1. a free-standing (100) film of 6 cation layers cut from antipolar orthorhombic (Pbca) HfO2, indexed on a 10.0 × 5.2 × 5.0 Å cell, at -3% biaxial strain, bare: one-shot HSE06 on r2SCAN+rVV10 orbitals and geometries (remark: not checked against measurements; it may have no barrier to the lower form; only metastable; the k-mesh can miss a band edge) ionisation energy (face with the higher vacuum level) 8.53 eV, ionisation energy (face with the lower vacuum level) 8.48 eV, electron affinity (face with the higher vacuum level) 3.13 eV, electron affinity (face with the lower vacuum level) 3.08 eV
2. vacuum-separated ZrO2 (010) slab containing 6 cation planes and constructed from the non-centrosymmetric orthorhombic structure (space group Pca2_1), polar axis c, 2×1 cell, bare, doped with 1 Al for Zr and 1 interstitial H per 54 Å² cell, dopants in the middle layers: r2SCAN+rVV10 (remark: not checked against measurements; the k-mesh can miss a band edge) ionisation energy (face with the higher vacuum level) 8.09 eV, ionisation energy (face with the lower vacuum level) 8.00 eV, electron affinity (face with the higher vacuum level) 4.41 eV, electron affinity (face with the lower vacuum level) 4.32 eV, calculated band gap (counting any surface states) 3.7 eV
3. freestanding (210)-oriented brookite (Pbca) TiO2 film 4 cation layers thick, indexed on a 9.2 × 5.4 × 5.1 Å cell, with 4 H2O taken up on each face per 73 Å² cell: r2SCAN+rVV10 (remark: not checked against measurements; sensitive to the arrangement of H; the k-mesh can miss a band edge) ionisation energy (face with the higher vacuum level) 7.38 eV, ionisation energy (face with the lower vacuum level) 7.00 eV, electron affinity (face with the higher vacuum level) 4.65 eV, electron affinity (face with the lower vacuum level) 4.27 eV, calculated band gap (counting any surface states) 2.7 eV
4. free-standing rock-salt (Fm-3m) AlN(110) slab with 10 cation layers, 2×2 cell, with 2 H2O taken up on each face per 46 Å² cell: one-shot HSE06 on r2SCAN+rVV10 orbitals and geometries (remark: this method missed its lab check; sensitive to the arrangement of H; the k-mesh can miss a band edge) ionisation energy (from the bulk band edge, mean of both faces) 4.46 eV
5. unsupported 5-cation-layer Hf0.5Zr0.5O2 (211) slab cleaved from the antipolar Pbca phase, indexed on a 10.0 × 5.2 × 5.1 Å cell, Hf and Zr in alternate planes, with 4 × (O replaced by 2 F) on each face per 90 Å² cell: one-shot HSE06 on r2SCAN+rVV10 orbitals and geometries (remark: this method missed its lab check; the k-mesh can miss a band edge) ionisation energy (from the bulk band edge, face with the higher vacuum level) 9.10 eV, ionisation energy (from the bulk band edge, face with the lower vacuum level) 9.03 eV
6. unsupported 6-cation-layer HfO2 (001) slab cleaved from the antipolar Pbca phase, indexed on a 10.0 × 5.2 × 5.0 Å cell, bare, doped with 2 Al for Hf and 1 O vacancy per 52 Å² cell, dopants in the middle layers: one-shot HSE06 on r2SCAN+rVV10 orbitals and geometries (remark: not checked against measurements; the doped film is only metastable; the k-mesh can miss a band edge) ionisation energy (face with the higher vacuum level) 7.85 eV, ionisation energy (face with the lower vacuum level) 7.43 eV, electron affinity (face with the higher vacuum level) 3.02 eV, electron affinity (face with the lower vacuum level) 2.60 eV, calculated band gap (counting any surface states) 4.8 eV
7. substrate-free cubic CeO2 film (Fm-3m fluorite phase, (111) orientation, 6 cation layers), 1×2 cell, bare, doped with 2 Y for Ce and 1 O vacancy per 102 Å² cell, dopants in the middle layers: r2SCAN+rVV10 (remark: not checked against measurements; the k-mesh can miss a band edge) ionisation energy (face with the higher vacuum level) 6.62 eV, ionisation energy (face with the lower vacuum level) 6.50 eV, electron affinity (face with the higher vacuum level) 4.56 eV, electron affinity (face with the lower vacuum level) 4.45 eV, calculated band gap (counting any surface states) 2.1 eV
8. freestanding Al2O3 thin film with (010) surfaces and 10 cation layers derived from the bulk θ structure (C2/m), indexed on a 11.8 × 2.9 × 5.6 Å cell, bare: one-shot HSE06 on r2SCAN+rVV10 orbitals and geometries (remark: this method missed its lab check; the k-mesh can miss a band edge) ionisation energy (from the bulk band edge, mean of both faces) 9.34 eV